Calculated properties

r2SCAN, of the electrons alone, at long wavelengths gives cubic Ca₃AsN an optical index n of 2.794 and an optical birefringence of 0.000.
r2SCAN, of the electrons alone, at long wavelengths predicts that CaSnSe2 (R-3m) has an optical index n of 2.949 and an optical birefringence of 0.155.
r2SCAN, of the electrons alone, at long wavelengths gives LiSr3TaO6 (R-3c) an optical index n of 1.920 and an optical birefringence of 0.021.
r2SCAN, of the electrons alone, at long wavelengths gives ZnSrPF (P4/nmm) an optical index n of 2.498 and an optical birefringence of 0.596.
r2SCAN, of the electrons alone, at long wavelengths predicts that matlockite-type BaClF (P4/nmm) has an optical index n of 1.678 and an optical birefringence of 0.012. When it is measured, the refractive index is 1.64 (tetragonal, single value).
r2SCAN, of the electrons alone, at long wavelengths gives Al₂PbO₄ (Ama2) an optical index n of 1.861 and an optical birefringence of 0.035. Experimentally, Al2PbO4 (phase not stated) has a refractive index of 1.85 (at 589 nm, least principal value).
r2SCAN, of the electrons alone, at long wavelengths gives Rb2Te3 (Pnma) an optical index n of 2.641 and an optical birefringence of 1.338.
r2SCAN, of the electrons alone, at long wavelengths predicts that InK₃F₆ (R3̄) has an optical index n of 1.397 and an optical birefringence of 0.001.
r2SCAN, of the electrons alone, at long wavelengths gives SrCO₃ (Ama2) an optical index n of 1.600 and an optical birefringence of 0.177. In the lab, SrCO3 (Pnma) shows a refractive index of 1.61 (at 589 nm). In the lab, SrCO3 (strontianite, Pnma) shows a size of the birefringence of 0.15 (single crystal, at 589 nm).
r2SCAN, of the electrons alone gives BiMg₄KAs₂ (P4/mmm) an optical index n of 2.716 and an optical birefringence of 0.368.
r2SCAN, of the electrons alone, at long wavelengths gives Lu₂BaS₄ (P2/m) an optical index n of 2.215 and an optical birefringence of 0.178.
r2SCAN, of the electrons alone, at long wavelengths predicts that SrSiF₆ (Fm3̄m) has an optical index n of 1.319 and an optical birefringence of 0.000.